Compound & Symmetry & System & Functional & Remark & Formation enthalpy [eV atom⁻¹] & experiment \\
\hline
hexagonal hafnium diboride & - & - & r2SCAN meta-GGA & - & -1.07 & formation enthalpy -336.6 kJ/mol, or -1.163 eV/atom (hexagonal, 298 K) \\
tetragonal hafnium indium nitride HfInN₂ & P4/nmm & 2 + 2 superlattice & DFT (PBEsol) & - & -0.77 & - \\
TaNbV2Cr2 & P-4m2 & 2 + 2 superlattice & revTPSS & doubtful: it includes the strain energy of another functional's geometry & -0.11 & - \\
cubic HfPdNiGa intermetallic & F-43m & - & MS2 & doubtful: it includes the strain energy of another functional's geometry & -0.61 & - \\